First-principles data

Formula & System & Method & Remark & ¹⁷O quadrupole coupling constant (C_Q) [MHz] & Electric-field-gradient (EFG) asymmetry η \\
\hline
underdense amorphous InGaZnO4 of density 4.75 g/cm³ & O atom (bonded to 2 In and 1 Zn; 3.94 Å from the defect) at an O vacancy holding one H (charge -1; as H on metal; the missing O was bonded to 2 In, 1 Ga and 1 Zn; nearest metals Zn at 2.1 Å, Ga at 2.2 Å, In at 2.6 Å, Ga at 3.2 Å and In at 3.2 Å) & r2SCAN & such values missed their lab check; a learned potential made the glass; it may ionize in a larger cell; metals trap two of the electrons, and in HSE06 such forms are almost never as stable as charge +1; includes a lasting rearrangement of the glass & 4.86 & 0.28 \\